DFT results

LaNi3(0001) surface in R-3m by PET-MAD (on structures that it relaxed, not DFT) → dissociative adsorption barrier of gas-phase N2 (MLIP, on MLIP-relaxed structures) 0.00 eV, ΔE‡(N2* dissociation, MLIP//MLIP) 0.88 eV
CaCu4Y2 in Immm by r2SCAN → net magnetization 0.00 μB per atom
900 °C-grown Si with 10^19.9/cm³ Ga doping by VASP (PBEsol) → log10 p (cm^-3) 19.90, log10 concentration at the solubility limit (at./cm³) 19.88, dopant chemical potential relative to saturation 0.00742 eV
HfO2: polar orthorhombic HfO2 with 1 C and 1 Zr added, and 1 Hf and 2 O removed, in charge state +2, structure ec8e1d by our DFT code (PBEsol) → energy difference ΔE with respect to the starting configuration 0.52 eV
O7Sn2Te in P-1 by r²SCAN+rVV10 → average volume per atom 11.7 Å³/atom
F2STh in P21/m by r2SCAN → formation energy -3.59 eV per atom
WS2:Nb (20% MoS2, [Nb] = 10^20.6 cm⁻³, growth temperature 700 °C, anion share 1) by our DFT code (r²SCAN) (remark: in holes, at the solubility limit) → log10 doping limit (cm⁻³) 20.35
CsLiS in P4/nmm by r²SCAN+rVV10 → average volume per atom 25.4 Å³/atom